formula; system; theory; remark; result
unmodified ruthenium (0001); ordered monolayer of the alcohol C10H5F17O (R-OH → RO* + ½ H2, R = 1H,1H,2H,2H-perfluorodecyl), 3.17 molecules/nm², 2 per cell; r2SCAN+rVV10 on rev-vdW-DF2 geometries; not checked against measurements; "reaction energy per molecule relative to the uncoated surface and gas-phase molecules (negative = favorable) -1.68 eV; WF of the uncoated surface 5.18 eV"
H2* on Cl-precovered Rh(211), 5.6 Cl nm⁻²; 1.07 nm² of surface per periodic cell; rev-vdW-DF2; -; "total net Bader charge summed over the adsorbate atoms 0.05 e; adsorption-induced work function shift Δφ -0.04 eV; harmonic ν_max of the adsorbate 2626 1/cm"